DFT results

| formula | system | method | remark | result |
|---|---|---|---|---|
| layer of adsorbed CH3O on silicon-terminated CoSi2 (111) | simulation cell of 1.12 nm² in the surface plane | RPBE//rev-vdW-DF2 | not checked against measurements; the surface itself rearranges; may be far too high, as forms that rebuild the surface were set aside | mean formation energy per adsorbate (11.7 per nm², against CH4(g), H2O(g) and H2(g)) 1.66 eV; mean formation energy per adsorbate (12.6 per nm², against CH4(g), H2O(g) and H2(g)) 1.96 eV |
| O + Ar system (two neutral atoms in free space) | lowest-energy state found, zero impact parameter, as a function of c.m. collision energy | scalar-relativistic MP2 | not checked against measurements | distance of closest approach (at 1000 eV) 0.3437 Å; distance of closest approach (at 3000 eV) 0.2098 Å |
| hydroxylated α-Al2O3(0001) (15.3 bridging OH per nm²) with adsorbed BrF3 | 0.73 intact molecules per nm² | r²SCAN+rVV10 | not checked against measurements | adsorption energy (negative if bound) -1.53 eV |
| Ti on Te's site in free-standing monolayer 2H-MoTe2 | - | r²SCAN+rVV10 | a lower bound, as the guest's own compounds aren't counted; not checked against measurements | formation energy when neutral (Mo-rich, with Ti from hcp Ti) 1.73 eV; formation energy when neutral (Te-rich, with Ti from hcp Ti) 2.06 eV |
| monoclinic HfO2 | Se incorporated on the O sublattice (SeO), charge 0, on the O site with 3 Hf at 2.04 to 2.14 Å, atom: O with 3 Hf at 2.03 to 2.29 Å, 2.8 Å from the defect | PBEsol ΔSCF on r²SCAN geometries | such values missed their lab check | core-level O 1s binding-energy shift (relative to the same site in the perfect crystal) -0.36 eV; core-level O 1s binding-energy shift (relative to the mean over O's sites in the perfect crystal) -0.60 eV |
| surface reaction CH2C(CH2)N_ads → CH2CN_ads + CH2_ads at the Ni/Si-terminated (111) surface of NiSi | - | rev-vdW-DF2 | the surface itself rearranges | C-C distance in the transition state (breaking bond) 2.09 Å; magnitude of the transition state's imaginary frequency (rigid slab) 237 cm-1; net Bader charge on the adsorbate in the transition state -2.50 e; zero-point correction to the forward barrier -0.10 eV |
| CHCHCCH adsorbate on Mo(110) | - | optB88-vdW//rev-vdW-DF2 | the same calculation in rev-vdW-DF2 missed its lab check | formation energy (against CH4(g) and H2(g)) 2.51 eV |
| fluorine-terminated m-ZrO2(-111) with a F surface density of 18.0 nm⁻² | reaction Zr* + 4 F* + H(Me2amd)(g) → Zr vacancy + ZrF3(Me2amd)(g) + HF(g) (Me2amd = N,N'-dimethylacetamidinate) at a top Zr atom (originally bonded to already come out onto the surface, 6.4 Å from its site, and has 6 F), on a reconstructed surface, cell area 1.33 nm² | ωB97M-V//r²SCAN+rVV10 | r2SCAN+rVV10 missed its lab check on which materials etch; the surface has many rebuilt forms, and lower ones may exist; the surface is metastable, as it has a lower form | overall reaction energy per atom removed 2.80 eV |